First-principles data

We ran rev-vdW-DF2 on fluorine transfer from adsorbed TaF2 to the N-terminated ε-TaN(10-11) surface to form adsorbed TaF (remark: this method missed its lab check) and found that its E_TS − E_IS, with the adsorbed reactant as initial state is 0.66 eV. When the elementary step COH* → OH* + C* on C54-TiSi2(131) with Si/Ti termination (indexed with a < b < c) is calculated with rev-vdW-DF2 (remark: this method missed its lab check; the surface itself rearranges), the E_TS − E_IS, with the adsorbed reactant as initial state is 0.32 eV. We ran optB88-vdW//rev-vdW-DF2 on the reaction Ir(CH2CHCHCH2)* → Ir* + CH2CHCHCH2* on Ir(211) (remark: the same calculation in rev-vdW-DF2 missed its lab check; the barrier may be too low, as DFT didn't follow the whole path; the saddle is mainly another motion than the bond's breaking) and found that its E_TS − E_IS, with the adsorbed reactant as initial state is 0.87 eV. We ran rev-vdW-DF2 on the elementary step SiHF* + * → SiF* + H* on Mo(321) (remark: this method missed its lab check) and found that its E_TS − E_IS, with the adsorbed reactant as initial state is 0.03 eV. When the reaction CoCp(CO)2* → Co(cyclo[CCHCHCHCH])(CO)2* + H* on Si-terminated CoSi2(111) is calculated with r2SCAN+rVV10//rev-vdW-DF2 (remark: the same calculation in rev-vdW-DF2 missed its lab check), the E_TS − E_IS, with the adsorbed reactant as initial state is 0.64 eV and the E_TS − E(gas-phase reactant) is -0.98 eV. We ran RPBE//rev-vdW-DF2 on the elementary step HCO* + * → CH* + O* on Co(0001) and found that its E_TS − E_IS, with the adsorbed reactant as initial state is 0.79 eV. We ran RPBE//rev-vdW-DF2 on the elementary step CH3C(CH)OH* + * → CH2C(CH)OH* + H* on Ru(0001) and found that its E_TS − E_IS, with the adsorbed reactant as initial state is 0.71 eV. When the reaction Co(Me-amd)2* → Co(Me-amd)* + Me-amd* on Co/Si-terminated CoSi(100) (Me-amd: N,N'-dimethylacetamidinate) is calculated with optB88-vdW//rev-vdW-DF2 (remark: the same calculation in rev-vdW-DF2 missed its lab check; the barrier may be far too high, as the path may not begin at the reactant's lowest pose; DFT didn't follow the whole path), the E_TS − E_IS, with the adsorbed reactant as initial state is 1.58 eV and the E_TS − E(gas-phase reactant) is -3.32 eV. We ran rev-vdW-DF2 on the reaction SiHOC(CF3)(CHC(CF3)(O))* → hfac* + SiH* on Rh(211) (hfac: hexafluoroacetylacetonate) (remark: this method missed its lab check; a lower path, on which other bonds change too, may exist; the saddle is mainly another motion than the bond's breaking) and found that its E_TS − E_IS, with the adsorbed reactant as initial state is 0.94 eV. When the elementary step Mo(NH)F3* → Mo(NH)F2* + F* on β-Mo2N(001) (Mo/N termination) is calculated with rev-vdW-DF2 (remark: this method missed its lab check), the E_TS − E_IS, with the adsorbed reactant as initial state is 1.03 eV. We ran r2SCAN+rVV10//rev-vdW-DF2 on MoOCl* dissociation to MoO* + Cl* over the hexagonal MoSi2(10-11) surface with Si termination (remark: the same calculation in rev-vdW-DF2 missed its lab check) and found that its E_TS − E_IS, with the adsorbed reactant as initial state is 0.91 eV. When the RuO4_ads → RuO3_ads + O_ads step on the Ru/Si-terminated surface of CsCl-type RuSi(110) is calculated with optB88-vdW//rev-vdW-DF2 (remark: the same calculation in rev-vdW-DF2 missed its lab check; the surface itself rearranges; a reactant or product has no intact minimum), the E_TS − E_IS, with the adsorbed reactant as initial state is 1.06 eV and the E_TS − E(gas-phase reactant) is -4.19 eV. We ran RPBE//rev-vdW-DF2 on the reaction CHC* → CH* + C* on Al/Ni-terminated NiAl(110) (remark: the saddle has no imaginary mode on a rigid slab) and found that its E_TS − E_IS, with the adsorbed reactant as initial state is 1.51 eV. When CH3NH* dissociation to CH3N* and H* on NiSi(010) with mixed Ni/Si termination (indexed with b < a < c) is calculated with rev-vdW-DF2 (remark: this method missed its lab check), the E_TS − E_IS, with the adsorbed reactant as initial state is 1.04 eV. When H scission step AlH2(N(CH3)3)* → AlH(N(CH3)3)* + H* on the Al/Ir termination of IrAl(110) is calculated with optB88-vdW//rev-vdW-DF2 (remark: the same calculation in rev-vdW-DF2 missed its lab check; a bond is so stretched that an adsorbate may be little more than its pieces), the E_TS − E_IS, with the adsorbed reactant as initial state is 0.23 eV.